Computed values

Q: What does DFT-r2SCAN give for the (211) face of CsAg3Te3 (Pm-3n, no. 223)?
A: The surface energy γ is 0.24 J/m².

Q: What does DFT-r2SCAN give for the (0001) surface of LuAgTe2 (P3m1) (remark: may be polar)?
A: The surface energy γ is 0.34 J/m².